First-principles data

At the r²SCAN level, orthorhombic Zn2CdMg2S5 in Imm2, orthorhombic shows a calculated smallest direct gap of 2.657 eV.
According to WC, rhombohedral Zr5C2P3 in R-3m, rhombohedral has a calculated energy band gap of 0.00 eV.
According to WC, orthorhombic Cu2CsBr3 in Cmcm, orthorhombic (remark: doubtful: it relaxed to a cell whose proportions differ from the given one's by over 8%) has a direction-averaged hole mass mh (harmonic mean) of 1.493 m₀.
According to GFN1-xTB (tight binding), CuAu-ordered Ga2PAs in P-4m2 (-1.6% biaxial strain in the (001) plane) has an elastic strain energy of 3.844 meV per atom and a mean in-plane normal stress in the tension-positive convention of -1.679 GPa.
At the PBE level, trigonal NbBiTe2 in P-3m1, trigonal shows a formation energy of -0.14 eV/atom.
At the PET-OMat-S (machine-learned potential) level, TiVGe4 in F222 (remark: without LO-TO splitting) shows a highest-frequency Γ mode without LO–TO splitting of 319 1/cm.
According to PBE, rhombohedral MnV3NbTa in R3m, rhombohedral (+2% biaxial strain in the (0001) plane) has an ε⊥ (normal to the (0001) plane) of -2.032 %.
At the r²SCAN level, cubic Al2PAs in F-43m, cubic shows an average electron effective mass of 0.32 m₀.
According to r2SCAN+SOC, an isolated sheet of In2TeSe (+2.25% biaxial strain in its plane) has an elastic strain energy of 7.459 meV per atom and a mean in-plane 2D stress (positive = tensile) of 1.331 N/m.
According to PBEsol, Fe4CoPt2Ni in Amm2 has a near-Fermi-level density of states (DOS, window half-width ≈ 0.2 eV) of 1.007 states/eV per atom, a degree of spin polarisation around EF of -46.28 % and a maximum local spin moment of 2.636 μ_B.
At the PBEsol level, B2 lead telluride (remark: doubtful: it includes the strain energy of another functional's geometry) shows an energy difference ΔE vs. the rock salt (B1) structure of 193.0 meV per atom.
At the PBE level, an isolated sheet of SnSSe shows an average in-plane Young's modulus of the sheet of 59.12 N/m.
At the PBE+D4 level, monoclinic Al2In6N7As in Cm, monoclinic (+1.12% shear strain between [001] and [010]) shows a near-Fermi-level density of states (DOS, window half-width ≈ 0.4 eV) of 0.059 states/eV per atom.
At the PET-OMAD-S (machine-learned potential) level, TaNO in C2/m (+3% biaxial strain in the (001) plane) shows an elastic strain energy of 34.68 meV per atom and a mean in-plane normal stress in the tension-positive convention of 13.24 GPa.
According to PBE, monoclinic Zn4Se2STe in Pm, monoclinic has a direction-averaged hole mass mh (harmonic mean) of 0.247 m₀.
At the PBEsol level, cubic Al2Ba in Fd-3m, cubic (on the lattice of CaAl2) shows a K0 of 87 GPa.
At the PBEsol level, beta-silicon nitride (+3% uniaxial strain along [0001], other dimensions held) shows a mean nearest-neighbour distance of 1.745 Å, a smallest first-neighbour distance of silicon of 1.741 Å and a largest Si–ligand distance in the first coordination shell of 1.767 Å.
According to TPSS, orthorhombic GeSnSbCl in Amm2, orthorhombic (remark: doubtful: it includes the strain energy of another functional's geometry) has a formation energy of -0.15 eV/atom.
According to PBEsol, hexagonal dicobalt silicide in P-62m, hexagonal has a net spin moment of 0.53 Bohr magnetons per atom.
According to PBEsol, rock-salt HfN in Fm-3m has a K0 of 294 GPa. Experiment gives HfN (Fm-3m) a bulk modulus of 260 GPa.
According to PBE+U, CdCoMnO4 in Pmmn has a cell volume per atom of 12.0 Å³ per atom.
At the PBE level, NiAs-type PtSb in P63/mmc shows a near-Fermi-level density of states (DOS, window half-width ≈ 0.2 eV) of 0.445 states/eV per atom and an average Fermi velocity of 7.986 10⁵ m/s.
According to HSE06@PBE, HfSiC2 in P63mc (+1.5% uniaxial strain along [11-20]) has a calculated energy band gap of 1.96 eV.
According to EAM (force field), orthorhombic Al8MoTi3 in Imm2, orthorhombic has a lowest zone-centre optic mode frequency (negative when imaginary) of 64.77 1/cm.